At the PBEsol at r2SCAN's lattice level, the S_{P}-H_{i} complex in ZB indium phosphide (charge 0, C3v symmetry) (remark: the structure may be metastable in r2SCAN) shows a length of the H–In bond at the defect center in a supercell of 64 lattice sites with single-k-point sampling of 1.888 angstrom and an average S–In bond length (3 bonds of the defect S, 64-site supercell, single k-point) of 2.581 angstrom.